When the etch reaction HfF4(s) + 3 H(Me2amd)(g) → HfF(Me2amd)3(g) + 3 HF(g) (Me2amd = N,N'-dimethylacetamidinate) of bulk solid HfF₄ (C2/c) is calculated with rev-vdW-DF2//r2SCAN+rVV10 (remark: only r2SCAN+rVV10 has a lab check's verdict), the overall reaction energy per removed atom is 3.29 eV.